{"compound": "(404̄3)-twin boundary in WC-prototype TaN", "method": "PBEsol", "remark": "not checked against measurements; a lower structure may exist", "γ_GB [J m⁻²]": 2.799}
{"compound": "(314̄1) twin in hexagonal close-packed hafnium", "method": "RPBE", "remark": "the same calculation in r2SCAN missed its lab check", "γ_GB [J m⁻²]": 0.765}